Relaxed structures from a DFT study of these cases:
- C on N's site with added H near the interface of Si3N4 on the polar faces of GaN
- C on N's site near the interface of Si3N4 on the polar faces of GaN

They can include metastable forms and reference structures, such as a clean host or a free molecule. Learned potentials proposed many of the starting structures, and made any amorphous part.

A periodic cell (CGa75H21N145Si50, charge +1, net moment 2 μB), relaxed in HSE06:
292
Lattice="11.4786 0 0 -0.4415 11.4701 0 -0.2932 -0.2245 23.9293" pbc="T T T"
H 7.243 10.293 0.028
N 10.16 1.23 0.446
N 0.028 6.628 0.541
N 9.183 4.403 0.686
N 6.993 1.963 0.822
N 3.838 2.712 0.838
N 0.761 3.565 0.835
N 6.13 4.98 0.763
N 2.164 8.856 0.84
N 10.536 9.634 0.794
N 4.303 11.086 0.777
N 1.684 0.431 0.865
N 3.053 5.776 0.891
N 8.304 7.355 0.934
N 5.264 8.078 0.904
N 7.416 10.399 1.015
Ga 8.739 2.497 1.248
Ga 9.229 10.971 1.318
Ga 6.528 0.267 1.448
Ga 0.401 1.681 1.359
Ga 5.689 3.172 1.406
Ga 10.951 4.874 1.412
Ga 4.752 6.26 1.414
Ga 1.778 7.029 1.367
Ga 10.133 7.837 1.351
Ga 0.838 10.181 1.394
Ga 3.375 0.9 1.451
Ga 2.58 4.08 1.464
Ga 7.844 5.559 1.456
Ga 3.914 9.337 1.494
Ga 6.998 8.612 1.566
N 0.351 1.741 3.34
N 8.795 2.501 3.272
N 10.965 4.831 3.338
N 10.101 7.843 3.32
N 9.216 10.935 3.304
N 6.53 0.191 3.406
N 3.473 0.944 3.406
N 5.649 3.258 3.37
N 2.565 3.998 3.41
N 7.872 5.546 3.383
N 4.811 6.315 3.39
N 1.686 7.089 3.358
N 3.905 9.362 3.416
N 0.809 10.12 3.37
N 7 8.609 3.474
Ga 7.009 1.993 3.948
Ga 1.679 0.45 3.98
Ga 10.089 1.234 3.989
Ga 3.896 2.73 4.023
Ga 0.798 3.507 3.995
Ga 9.21 4.263 3.973
Ga 6.095 5.025 4.013
Ga 3.019 5.803 3.974
Ga -0.056 6.598 4.015
Ga 8.348 7.33 4.014
Ga 2.117 8.86 4.021
Ga 10.526 9.644 3.975
Ga 7.453 10.426 4.005
Ga 5.223 8.081 4.055
Ga 4.34 11.155 4.054
N 7.003 1.982 5.929
N 9.213 4.268 5.932
N 3.014 5.803 5.947
N 10.523 9.641 5.945
N 1.682 0.454 5.96
N 10.089 1.218 5.959
N 3.894 2.738 5.977
N 0.802 3.509 5.956
N 6.103 5.026 5.96
N -0.073 6.58 5.97
N 8.336 7.336 5.97
N 5.22 8.092 5.997
N 2.124 8.872 5.974
N 7.451 10.409 5.967
N 4.339 11.156 6.002
Ga 7.874 5.533 6.536
Ga 6.554 0.206 6.593
Ga 3.44 0.961 6.615
Ga 0.377 1.729 6.618
Ga 8.758 2.485 6.577
Ga 5.664 3.233 6.58
Ga 2.571 4.021 6.592
Ga 10.976 4.785 6.589
Ga 4.774 6.294 6.592
Ga 1.708 7.083 6.591
Ga 10.1 7.874 6.589
Ga 6.993 8.623 6.558
Ga 3.887 9.37 6.609
Ga 0.806 10.15 6.617
Ga 9.214 10.909 6.609
N 8.753 2.491 8.536
N 5.657 3.224 8.536
N 10.985 4.794 8.548
N 7.862 5.537 8.488
N 4.779 6.286 8.548
N 1.708 7.089 8.539
N 6.986 8.622 8.533
N 6.546 0.187 8.563
N 3.442 0.96 8.574
N 0.385 1.728 8.596
N 2.571 4.018 8.556
N 10.093 7.901 8.573
N 3.887 9.355 8.554
N 0.809 10.145 8.595
N 9.212 10.906 8.577
Ga 8.307 7.32 9.018
Ga 9.204 4.287 9.116
Ga 6.102 5 9.141
Ga -0.056 6.599 9.146
Ga 5.215 8.077 9.136
Ga 10.085 1.228 9.189
Ga 6.987 1.975 9.178
Ga 3.886 2.744 9.208
Ga 0.829 3.514 9.236
Ga 3.002 5.797 9.196
Ga 2.127 8.86 9.221
Ga 7.446 10.401 9.181
Ga 4.315 11.14 9.173
Ga 1.704 0.443 9.278
Ga 10.545 9.69 9.297
N 9.192 4.344 11.046
N 10.063 1.252 11.131
N 6.101 4.955 11.097
N 3.001 5.805 11.145
N -0.05 6.651 11.067
C 8.414 7.376 11.083
N 5.236 8.045 11.081
N 4.284 11.091 11.114
N 6.992 1.962 11.152
N 3.882 2.755 11.166
N 0.82 3.541 11.234
N 2.144 8.839 11.182
N 7.444 10.401 11.16
N 1.726 0.443 11.26
N 10.589 9.794 11.336
Ga 6.469 0.173 11.721
Ga 8.772 2.558 11.696
Ga 10.96 4.883 11.651
Ga 7.806 5.537 11.712
Ga 4.784 6.242 11.71
Ga 6.913 8.668 11.749
Ga 0.355 1.722 11.845
Ga 5.643 3.192 11.779
Ga 1.687 7.059 11.828
Ga 10.172 7.97 11.783
Ga 3.915 9.291 11.757
Ga 3.49 0.968 11.86
Ga 2.597 4.054 11.925
Ga 9.144 11.021 11.889
Ga 0.955 10.134 12.023
H 3.764 1.111 13.443
H 0.209 1.521 13.386
N 8.951 2.959 13.542
N 6.12 0.002 13.553
N 10.814 5.207 13.584
N 8.114 5.789 13.598
N 5.037 6.074 13.599
N 6.993 8.261 13.589
N 1.415 7.133 13.747
N 10.034 7.84 13.668
N 4.07 8.667 13.743
N 2.951 4.277 13.8
N 9.038 0.003 13.938
N 5.576 3.117 13.866
H -0.001 4.538 14.005
N 1.583 9.821 13.964
H 6.547 3.364 14.085
Si 9.186 4.575 14.068
H 4.286 9.595 14.135
Si 8.435 7.428 14.152
Si 5.488 7.58 14.205
Si -0.193 6.835 14.287
Si 4.553 4.627 14.365
H 0.461 2.655 14.467
Si 2.392 8.342 14.492
H 9.337 10.986 14.495
Si 5.604 1.327 14.588
Si 6.973 11.191 14.632
Si 8.848 1.727 14.714
N 0.558 3.406 15.152
N 7.268 1.38 15.281
Si 2.181 3.91 15.276
Si 0.905 10.6 15.259
N 1.528 0.807 15.508
N 9.212 4.336 15.732
N 10.68 10.649 15.676
N 3.376 2.739 15.843
N 4.665 0.46 15.901
N 10.11 1.843 15.903
N 5.701 7.644 15.904
N 8.472 7.848 15.855
N 6.598 10.168 15.92
N -0.382 6.777 16.024
N 4.708 4.826 16.089
Si 10.621 3.465 16.172
N 2.813 8.04 16.173
Si -0.092 0.806 16.286
Si 3.027 1.179 16.281
H 9.05 5.116 16.354
N 1.954 5.252 16.407
Si 7.044 8.584 16.447
Si 9.813 7.578 16.905
Si 4.383 7.925 16.907
N 1.294 10.024 16.893
Si 5.279 10.863 16.922
Si 4.538 3.335 16.988
H 6.421 2.048 17.071
Si 3.449 5.39 17.209
Si 0.499 5.743 17.167
Si -0.359 10.197 17.299
N 4.252 9.574 17.52
N 11.068 4.211 17.614
Si 2.516 9.163 17.603
N 5.689 2.346 17.718
H 6.816 6.048 17.844
N 2.594 1.356 17.923
N 10.306 8.912 17.934
N -0.14 0.314 18.001
N 9.404 6.427 18.091
N 4.072 6.694 18.101
N 6.846 0.115 18.172
N 3.503 3.998 18.203
N 7.088 8.765 18.154
H 2.054 0.613 18.339
N 0.607 6.745 18.591
H 8.728 2.143 18.716
Si 7.933 5.988 18.802
Si 2.683 2.724 18.943
Si 7.372 10.359 18.881
N 9.656 2.206 19.119
Si 10.065 3.886 19.056
Si 5.899 1.274 19.156
N 8.361 4.424 19.342
N 2.116 8.843 19.332
Si 10.37 0.682 19.422
Si 10.572 6.509 19.381
N 8.982 10.67 19.494
Si 10.112 9.294 19.638
Si 6.507 8.121 19.722
Si 4.283 6.272 19.827
Si 1.608 7.263 19.941
N 4.983 -0.077 19.953
N 1.314 3.028 19.971
N 3.835 2.28 20.111
N 10.938 4.973 20.077
N 5.431 4.898 20.178
N 7.502 6.855 20.25
N 2.57 5.859 20.269
N 9.897 7.771 20.318
N 4.9 7.921 20.269
N 6.646 9.749 20.317
N 6.407 2.475 20.364
Si 7.115 4.042 20.441
N 2.145 0.317 20.501
Si 1.134 4.655 20.615
N -0.021 9.887 20.582
Si 1.724 10.061 20.574
Si 3.779 0.722 20.801
Si 4.904 3.357 20.759
Si 4.787 9.735 20.802
N 10.996 0.931 21.138
Si 1.137 1.597 21.054
H -0.379 10.698 21.1
N 0.698 7.358 21.548
Si 8.695 7.369 21.472
H 0.153 8.218 21.498
N 3.144 9.885 21.666
Si 7.266 10.087 21.917
N 8.374 0.274 22.15
N 7.365 4.299 22.177
N 0.777 4.826 22.323
N 8.202 8.737 22.325
N 4.519 3.626 22.414
N 9.547 6.021 22.361
N 5.534 10.143 22.401
H 7.57 0.821 22.472
N 4.076 0.933 22.475
Si 9.81 1.252 22.504
N 1.678 2.297 22.539
N 10.123 3.027 22.526
H 5.488 6.113 22.565
Si -0.166 6.23 22.643
Si 8.971 4.391 22.839
Si 5.787 4.716 22.94
Si 3.428 2.4 23.045
Si 0.381 3.348 23.041
Si 4.056 10.823 22.956
H 1.926 8.633 23.749
H 10.172 9.392 23.705
H 5.013 7.908 23.816
H 7.959 7.291 23.854

A periodic cell (CGa75H22N145Si50), relaxed in r2SCAN:
293
Lattice="11.4786 0 0 -0.4415 11.4701 0 -0.2932 -0.2245 23.9293" pbc="T T T"
H 7.233 10.29 0.02
N 10.162 1.228 0.439
N 0.034 6.626 0.544
N 9.183 4.401 0.685
N 1.688 0.427 0.83
N 6.993 1.961 0.79
N 3.839 2.711 0.839
N 0.764 3.563 0.836
N 6.131 4.977 0.763
N 2.168 8.852 0.824
N 10.54 9.63 0.773
N 4.3 11.091 0.782
N 3.058 5.772 0.854
N 8.302 7.35 0.923
N 5.264 8.075 0.888
N 7.416 10.399 1.006
Ga 8.738 2.493 1.248
Ga 10.133 7.836 1.341
Ga 9.232 10.965 1.307
Ga 6.529 0.269 1.444
Ga 0.405 1.672 1.352
Ga 5.693 3.167 1.404
Ga 10.951 4.87 1.417
Ga 4.751 6.258 1.41
Ga 1.787 7.025 1.361
Ga 0.842 10.178 1.379
Ga 3.37 0.898 1.454
Ga 2.586 4.084 1.463
Ga 7.845 5.555 1.458
Ga 3.916 9.335 1.487
Ga 6.997 8.609 1.556
N 0.358 1.731 3.327
N 8.797 2.494 3.263
N 10.97 4.824 3.334
N 1.697 7.083 3.344
N 10.105 7.839 3.3
N 9.22 10.927 3.285
N 6.532 0.189 3.395
N 3.473 0.941 3.402
N 5.654 3.252 3.362
N 2.575 3.997 3.403
N 7.875 5.539 3.376
N 4.814 6.31 3.378
N 3.909 9.357 3.405
N 0.815 10.115 3.352
N 7.001 8.604 3.458
Ga 1.681 0.44 3.984
Ga 10.095 1.223 3.979
Ga 7.01 1.987 3.952
Ga 3.903 2.726 4.025
Ga 0.807 3.498 3.986
Ga 9.213 4.257 3.972
Ga 6.099 5.022 4.014
Ga 3.026 5.801 3.983
Ga -0.05 6.598 4.003
Ga 8.351 7.326 4.01
Ga 2.122 8.855 4.016
Ga 10.53 9.637 3.968
Ga 7.456 10.419 3.999
Ga 5.227 8.075 4.053
Ga 4.343 11.149 4.051
N 10.099 1.202 5.94
N 7.001 1.976 5.921
N 0.819 3.492 5.938
N 9.223 4.256 5.922
N 3.024 5.796 5.948
N -0.062 6.577 5.944
N 8.341 7.329 5.946
N 10.527 9.633 5.925
N 7.454 10.404 5.949
N 1.687 0.443 5.956
N 3.906 2.731 5.975
N 6.11 5.022 5.953
N 5.222 8.083 5.984
N 2.129 8.867 5.964
N 4.341 11.148 5.993
Ga 7.883 5.535 6.547
Ga 6.558 0.195 6.592
Ga 3.445 0.953 6.617
Ga 0.38 1.718 6.615
Ga 8.764 2.464 6.554
Ga 5.675 3.237 6.593
Ga 2.582 4.012 6.592
Ga 10.999 4.782 6.556
Ga 4.787 6.291 6.605
Ga 1.711 7.079 6.588
Ga 10.099 7.862 6.596
Ga 7.002 8.612 6.569
Ga 3.893 9.36 6.61
Ga 0.804 10.137 6.618
Ga 9.216 10.892 6.605
N 8.76 2.449 8.503
N 5.669 3.231 8.549
N 11.03 4.78 8.501
N 7.892 5.509 8.477
N 1.716 7.081 8.53
N 10.103 7.881 8.533
N 6.99 8.614 8.498
N 3.887 9.349 8.55
N 6.543 0.184 8.554
N 3.44 0.956 8.572
N 0.387 1.715 8.591
N 2.586 4.007 8.551
N 4.797 6.277 8.558
N 0.808 10.134 8.589
N 9.214 10.886 8.567
Ga 9.25 4.244 9.001
Ga -0.06 6.594 9.136
Ga 5.239 8.081 9.145
Ga 10.088 1.199 9.188
Ga 6.992 1.966 9.175
Ga 3.899 2.736 9.212
Ga 0.846 3.499 9.229
Ga 6.148 5.009 9.173
Ga 3.009 5.793 9.184
Ga 8.319 7.312 9.151
Ga 2.13 8.851 9.22
Ga 7.438 10.377 9.177
Ga 4.315 11.133 9.172
Ga 1.701 0.425 9.278
Ga 10.536 9.644 9.286
N 9.375 4.218 10.94
H 8.852 5.093 11.026
N 10.057 1.239 11.132
N 6.986 1.975 11.149
N 6.055 4.963 11.141
N 2.957 5.793 11.135
N -0.049 6.629 11.06
C 8.306 7.314 11.068
N 5.21 8.065 11.087
N 7.411 10.432 11.148
N 4.268 11.102 11.111
N 3.884 2.735 11.168
N 0.861 3.5 11.236
N 2.134 8.837 11.182
N 1.704 0.415 11.261
N 10.55 9.726 11.324
Ga 6.463 0.169 11.715
Ga 8.758 2.54 11.702
Ga 11.055 4.862 11.666
Ga 4.696 6.285 11.694
Ga 10.043 7.864 11.749
Ga 7.002 8.625 11.694
Ga 0.348 1.697 11.848
Ga 5.638 3.191 11.787
Ga 1.657 7.065 11.82
Ga 3.913 9.3 11.753
Ga 3.468 0.951 11.865
Ga 2.616 4.035 11.923
Ga 9.127 10.985 11.85
Ga 7.423 5.92 12.032
Ga 0.904 10.094 12.008
H 3.728 1.112 13.443
H 0.19 1.525 13.387
N 8.916 2.972 13.543
N 6.098 0.01 13.551
N 10.772 5.206 13.583
N 5.046 6.12 13.585
N 6.983 8.315 13.624
N 10.012 7.837 13.669
N 2.967 4.298 13.796
N 8.039 5.801 13.796
N 1.405 7.12 13.751
N 4.052 8.689 13.757
N 9.019 0.004 13.933
N 5.579 3.137 13.87
H -0.049 4.534 14.021
N 1.561 9.811 13.965
H 6.556 3.373 14.081
Si 9.139 4.582 14.104
H 4.247 9.63 14.136
Si 8.419 7.479 14.204
Si 5.495 7.641 14.211
Si -0.216 6.844 14.282
H 0.46 2.663 14.449
Si 4.57 4.663 14.355
Si 2.378 8.337 14.492
H 9.32 10.977 14.477
Si 5.599 1.333 14.589
Si 6.956 11.177 14.621
Si 8.831 1.723 14.709
N 0.56 3.413 15.14
N 7.255 1.38 15.286
Si 2.185 3.918 15.263
Si 0.893 10.597 15.257
N 1.516 0.807 15.503
N 10.669 10.638 15.687
N 3.369 2.741 15.843
N 9.223 4.315 15.764
N 4.652 0.461 15.91
N 10.106 1.838 15.894
N 5.694 7.653 15.922
N 8.482 7.908 15.895
N 6.58 10.183 15.936
N -0.384 6.785 16.032
N 4.714 4.838 16.085
Si 10.633 3.455 16.18
N 2.803 8.042 16.182
Si -0.106 0.799 16.28
Si 3.015 1.18 16.277
H 9.05 5.103 16.375
N 1.959 5.259 16.398
Si 7.033 8.603 16.461
Si 9.818 7.594 16.921
Si 4.374 7.931 16.915
N 1.293 10.036 16.903
Si 5.267 10.87 16.929
Si 4.541 3.342 16.978
H 6.429 2.065 17.07
Si 3.453 5.397 17.206
Si 0.508 5.749 17.164
Si -0.358 10.201 17.309
N 4.246 9.581 17.541
N 11.09 4.201 17.623
Si 2.51 9.17 17.613
N 5.698 2.364 17.721
H 6.818 6.049 17.841
N 2.589 1.356 17.925
N -0.146 0.321 18.007
N 10.322 8.917 17.963
N 9.404 6.435 18.1
N 4.068 6.697 18.111
N 6.855 0.124 18.182
N 3.5 4.002 18.196
N 7.081 8.773 18.169
H 2.047 0.614 18.341
N 0.612 6.742 18.6
H 8.734 2.14 18.67
Si 7.931 5.992 18.803
Si 2.675 2.732 18.935
Si 7.372 10.365 18.894
N 9.643 2.205 19.123
Si 10.065 3.884 19.056
Si 5.911 1.277 19.157
N 8.358 4.425 19.34
N 2.106 8.849 19.345
Si 10.363 0.685 19.424
Si 10.572 6.509 19.386
N 8.982 10.672 19.513
Si 6.504 8.127 19.732
Si 10.116 9.297 19.662
Si 4.281 6.275 19.834
N 4.978 -0.07 19.956
N 1.305 3.026 19.968
Si 1.61 7.266 19.953
N 3.823 2.295 20.113
N 10.931 4.972 20.083
N 5.432 4.9 20.171
N 2.571 5.857 20.281
N 7.501 6.861 20.255
N 9.904 7.769 20.33
N 4.896 7.923 20.283
N 6.641 9.756 20.33
N 6.404 2.473 20.373
Si 7.119 4.036 20.441
N 2.144 0.319 20.507
Si 1.129 4.651 20.618
N -0.026 9.889 20.621
Si 1.719 10.063 20.594
Si 3.777 0.739 20.797
Si 4.899 3.366 20.758
Si 4.782 9.736 20.812
N 10.991 0.937 21.137
Si 1.132 1.597 21.055
H -0.383 10.705 21.133
Si 8.697 7.372 21.48
H 0.171 8.23 21.533
N 0.709 7.364 21.571
N 3.138 9.875 21.685
Si 7.262 10.097 21.927
N 8.363 0.288 22.148
N 7.365 4.301 22.177
N 0.777 4.826 22.326
N 8.208 8.748 22.327
N 4.516 3.635 22.414
N 9.549 6.024 22.368
N 5.53 10.147 22.413
H 7.564 0.827 22.506
N 4.079 0.938 22.473
Si 9.805 1.258 22.502
N 1.677 2.298 22.538
N 10.123 3.033 22.52
H 5.496 6.119 22.566
Si -0.16 6.234 22.655
Si 8.97 4.394 22.84
Si 5.787 4.721 22.945
Si 3.428 2.404 23.048
Si 0.382 3.349 23.044
Si 4.05 10.827 22.964
H 1.934 8.625 23.731
H 10.176 9.39 23.681
H 7.951 7.277 23.842
H 5.009 7.905 23.797

A periodic cell (CGa75H22N145Si50), relaxed in r2SCAN:
293
Lattice="11.4786 0 0 -0.4415 11.4701 0 -0.2932 -0.2245 23.9293" pbc="T T T"
H 7.246 10.301 0.019
N 10.167 1.231 0.44
N 0.038 6.629 0.543
N 9.189 4.403 0.684
N 1.692 0.432 0.835
N 6.999 1.964 0.789
N 3.843 2.714 0.838
N 0.768 3.564 0.834
N 6.137 4.98 0.761
N 2.173 8.856 0.823
N 10.545 9.634 0.776
N 4.307 11.092 0.781
N 3.062 5.775 0.855
N 8.309 7.354 0.923
N 5.27 8.079 0.886
N 7.423 10.404 1.007
Ga 8.743 2.496 1.246
Ga 10.141 7.839 1.342
Ga 9.239 10.971 1.309
Ga 6.534 0.273 1.443
Ga 0.409 1.677 1.356
Ga 5.697 3.169 1.402
Ga 10.957 4.873 1.414
Ga 4.756 6.262 1.404
Ga 1.792 7.029 1.359
Ga 0.848 10.182 1.379
Ga 3.377 0.901 1.452
Ga 2.589 4.086 1.461
Ga 7.851 5.559 1.455
Ga 3.922 9.338 1.486
Ga 7.003 8.614 1.552
N 0.363 1.739 3.333
N 8.803 2.498 3.262
N 10.976 4.829 3.331
N 1.702 7.089 3.343
N 10.114 7.845 3.303
N 9.227 10.935 3.289
N 6.539 0.195 3.396
N 3.479 0.946 3.402
N 5.66 3.255 3.361
N 2.577 4.001 3.403
N 7.882 5.545 3.374
N 4.819 6.316 3.373
N 3.915 9.364 3.404
N 0.823 10.122 3.353
N 7.008 8.611 3.456
Ga 1.688 0.448 3.985
Ga 10.099 1.232 3.987
Ga 7.019 1.994 3.954
Ga 3.907 2.732 4.023
Ga 0.811 3.506 3.994
Ga 9.221 4.26 3.968
Ga 6.104 5.026 4.005
Ga 3.031 5.805 3.978
Ga -0.041 6.598 4.004
Ga 8.359 7.333 4.005
Ga 5.233 8.081 4.047
Ga 2.128 8.861 4.016
Ga 10.539 9.647 3.966
Ga 7.464 10.427 3.998
Ga 4.35 11.155 4.051
N 7.015 1.985 5.926
N 0.818 3.505 5.95
N 9.231 4.262 5.916
N 6.113 5.026 5.944
N 3.03 5.802 5.943
N -0.051 6.575 5.947
N 8.352 7.337 5.946
N 10.538 9.648 5.924
N 7.462 10.413 5.949
N 1.695 0.454 5.957
N 10.101 1.216 5.952
N 3.908 2.739 5.973
N 5.229 8.093 5.979
N 2.138 8.874 5.965
N 4.35 11.157 5.995
Ga 7.889 5.532 6.521
Ga 6.567 0.206 6.593
Ga 3.453 0.963 6.618
Ga 0.387 1.727 6.621
Ga 8.773 2.485 6.579
Ga 5.678 3.24 6.585
Ga 2.584 4.022 6.596
Ga 10.99 4.786 6.583
Ga 4.791 6.299 6.593
Ga 1.722 7.083 6.59
Ga 10.123 7.873 6.576
Ga 7.007 8.623 6.557
Ga 3.902 9.369 6.61
Ga 0.817 10.148 6.618
Ga 9.223 10.903 6.608
N 7.88 5.512 8.448
N 8.77 2.486 8.533
N 5.671 3.231 8.537
N 11.004 4.79 8.537
N 4.799 6.29 8.541
N 1.733 7.089 8.532
N 10.132 7.893 8.514
N 7.005 8.614 8.495
N 6.554 0.192 8.556
N 3.452 0.967 8.574
N 0.396 1.725 8.595
N 2.586 4.02 8.556
N 3.903 9.357 8.55
N 0.827 10.147 8.591
N 9.22 10.896 8.573
Ga 8.346 7.283 9.019
Ga 9.22 4.288 9.116
Ga 6.131 5.011 9.144
Ga -0.039 6.603 9.139
Ga 5.249 8.084 9.142
Ga 10.094 1.217 9.195
Ga 7.001 1.978 9.182
Ga 3.904 2.751 9.214
Ga 0.842 3.513 9.239
Ga 3.025 5.801 9.198
Ga 2.145 8.858 9.225
Ga 7.44 10.388 9.183
Ga 4.324 11.143 9.175
Ga 1.715 0.443 9.284
Ga 10.56 9.666 9.281
H 8.488 8.493 10.583
N 9.206 4.367 11.041
C 8.403 7.488 11.005
N 10.066 1.251 11.135
N 6.157 5.006 11.097
N 3.027 5.801 11.145
N -0.002 6.633 11.061
N 5.217 8.062 11.084
N 4.283 11.109 11.112
N 7.001 1.981 11.151
N 3.91 2.771 11.17
N 0.836 3.53 11.237
N 2.149 8.843 11.185
N 7.417 10.408 11.165
N 1.734 0.445 11.268
N 10.583 9.76 11.328
Ga 10.977 4.879 11.648
Ga 6.481 0.18 11.714
Ga 8.782 2.584 11.69
Ga 7.881 5.67 11.683
Ga 4.808 6.26 11.71
Ga 5.681 3.239 11.772
Ga 1.712 7.053 11.829
Ga 10.183 7.895 11.786
Ga 6.923 8.612 11.783
Ga 3.922 9.304 11.76
Ga 3.503 0.983 11.862
Ga 0.356 1.718 11.853
Ga 2.612 4.057 11.924
Ga 9.131 11.005 11.87
Ga 0.942 10.124 12.014
H 3.794 1.138 13.448
H 0.207 1.526 13.389
N 6.105 -0.009 13.545
N 8.946 2.966 13.544
N 10.808 5.211 13.583
N 8.107 5.81 13.598
N 5.027 6.106 13.607
N 10.037 7.846 13.678
N 6.98 8.307 13.65
N 2.957 4.278 13.8
N 1.425 7.127 13.753
N 4.067 8.686 13.759
N 9.027 0 13.932
N 5.586 3.142 13.86
H -0.006 4.539 13.999
N 1.577 9.822 13.966
H 6.557 3.385 14.088
Si 9.159 4.592 14.065
H 4.275 9.623 14.14
Si 8.424 7.442 14.154
Si 5.494 7.609 14.224
Si -0.192 6.838 14.289
Si 4.564 4.65 14.358
H 0.45 2.664 14.451
Si 2.394 8.344 14.494
H 9.327 10.976 14.482
Si 5.59 1.326 14.567
Si 6.961 11.174 14.621
Si 8.832 1.723 14.703
N 0.554 3.404 15.15
N 7.253 1.377 15.272
Si 2.18 3.905 15.268
Si 0.895 10.602 15.256
N 1.519 0.81 15.506
N 9.206 4.346 15.734
N 10.669 10.647 15.681
N 3.373 2.734 15.847
N 4.656 0.451 15.903
N 10.094 1.843 15.904
N 5.694 7.641 15.931
N 8.477 7.856 15.867
N 6.591 10.174 15.933
N -0.372 6.782 16.032
N 4.716 4.828 16.09
Si 10.611 3.467 16.166
N 2.807 8.043 16.184
Si -0.106 0.81 16.281
Si 3.021 1.173 16.279
H 9.046 5.131 16.351
N 1.96 5.249 16.404
Si 7.044 8.586 16.447
Si 9.816 7.582 16.907
Si 4.376 7.927 16.922
N 1.29 10.033 16.9
Si 5.274 10.863 16.923
Si 4.544 3.335 16.981
H 6.426 2.052 17.063
Si 3.456 5.388 17.207
Si 0.509 5.743 17.165
Si -0.363 10.201 17.302
N 4.25 9.579 17.543
N 11.071 4.203 17.614
Si 2.511 9.171 17.609
N 5.7 2.353 17.72
H 6.816 6.045 17.84
N 2.596 1.347 17.928
N 10.313 8.914 17.947
N -0.146 0.32 18.004
N 9.404 6.432 18.096
N 4.067 6.691 18.112
N 6.862 0.117 18.177
N 3.504 3.995 18.2
N 7.093 8.764 18.159
H 2.048 0.606 18.34
N 0.613 6.738 18.6
H 8.743 2.132 18.654
Si 7.932 5.988 18.798
Si 2.676 2.725 18.937
Si 7.378 10.357 18.885
N 9.641 2.2 19.127
Si 10.063 3.88 19.053
Si 5.92 1.27 19.154
N 8.357 4.421 19.336
N 2.11 8.846 19.342
Si 10.365 0.682 19.423
Si 10.572 6.505 19.381
N 8.985 10.667 19.509
Si 6.509 8.121 19.725
Si 10.118 9.292 19.651
Si 4.283 6.271 19.833
N 4.983 -0.07 19.955
N 1.302 3.022 19.964
Si 1.612 7.263 19.95
N 3.816 2.295 20.123
N 10.931 4.968 20.08
N 5.434 4.897 20.171
N 2.572 5.854 20.281
N 7.505 6.856 20.253
N 9.907 7.766 20.325
N 4.901 7.919 20.279
N 6.645 9.751 20.322
N 6.405 2.469 20.37
Si 7.12 4.032 20.438
N 2.147 0.315 20.509
Si 1.129 4.647 20.615
N -0.023 9.885 20.608
Si 1.722 10.06 20.59
Si 3.781 0.736 20.798
Si 4.9 3.362 20.757
Si 4.787 9.733 20.807
N 10.994 0.933 21.136
Si 1.135 1.594 21.054
H -0.382 10.7 21.121
Si 8.7 7.369 21.475
H 0.171 8.229 21.529
N 0.712 7.365 21.569
N 3.143 9.873 21.681
Si 7.266 10.092 21.92
N 8.368 0.283 22.147
N 7.37 4.297 22.175
N 0.779 4.825 22.324
N 8.211 8.744 22.325
N 4.521 3.634 22.415
N 9.552 6.023 22.366
N 5.535 10.144 22.409
H 7.569 0.823 22.502
N 4.083 0.936 22.474
Si 9.809 1.256 22.499
N 1.681 2.297 22.537
N 10.126 3.031 22.52
H 5.503 6.119 22.563
Si -0.157 6.234 22.652
Si 8.975 4.393 22.837
Si 5.793 4.72 22.941
Si 3.433 2.403 23.046
Si 0.386 3.348 23.043
Si 4.056 10.825 22.961
H 1.939 8.63 23.73
H 10.18 9.394 23.684
H 7.962 7.284 23.841
H 5.015 7.912 23.795
